{"formula": "Ni2MnTe3", "sg": "P21/m", "xc": "r2SCAN+rVV10", "states at Fermi level with spin-orbit coupling [per eV per atom]": 0.63}
{"formula": "Ca4AgAuN2", "sg": "Amm2", "xc": "r2SCAN", "states at Fermi level with spin-orbit coupling [per eV per atom]": 0.04}
{"formula": "LaCu2Sb2", "sg": "Cmcm", "xc": "r2SCAN", "states at Fermi level with spin-orbit coupling [per eV per atom]": 0.25}
{"formula": "Ba2PtAuZn6", "sg": "Fm-3m", "xc": "r2SCAN", "states at Fermi level with spin-orbit coupling [per eV per atom]": 0.52}
{"formula": "CuAu8Si2", "sg": "Immm", "xc": "r2SCAN", "states at Fermi level with spin-orbit coupling [per eV per atom]": 0.29}
{"formula": "Hf4ZnC2Bi", "sg": "P-6m2", "xc": "r2SCAN", "states at Fermi level with spin-orbit coupling [per eV per atom]": 0.44}
{"formula": "Zr3Ni2PtAl3", "sg": "P-62m", "xc": "r2SCAN", "states at Fermi level with spin-orbit coupling [per eV per atom]": 0.76, "cohesive energy with spin-orbit coupling [eV/atom]": 5.45}
{"formula": "HfNiAu", "sg": "I4mm", "xc": "r2SCAN", "states at Fermi level with spin-orbit coupling [per eV per atom]": 0.35}
{"formula": "ordered CaNi2Sn0.5Ge1.5", "sg": "P-4m2", "xc": "r2SCAN", "states at Fermi level with spin-orbit coupling [per eV per atom]": 0.51}
{"formula": "GaHfTe", "sg": "P4/nmm", "xc": "r2SCAN", "states at Fermi level with spin-orbit coupling [per eV per atom]": 0.42}
{"formula": "TlCr2Cl6", "sg": "P21/m", "xc": "r2SCAN+U+rVV10", "states at Fermi level with spin-orbit coupling [per eV per atom]": 0.29}
{"formula": "Sr2Sn3", "sg": "P4/mbm", "xc": "r2SCAN", "states at Fermi level with spin-orbit coupling [per eV per atom]": 0.47}
{"formula": "Ca2AuSn2", "sg": "C2/m", "xc": "r2SCAN", "states at Fermi level with spin-orbit coupling [per eV per atom]": 0.29}
{"formula": "MgRh2Bi2", "sg": "Pmmn", "xc": "r2SCAN", "states at Fermi level with spin-orbit coupling [per eV per atom]": 0.46}
{"formula": "TaV3Mo4", "sg": "Pmmm", "xc": "r2SCAN", "states at Fermi level with spin-orbit coupling [per eV per atom]": 0.64}
{"formula": "CoPtO4", "sg": "Fdd2", "xc": "r2SCAN+U", "states at Fermi level with spin-orbit coupling [per eV per atom]": 0.25}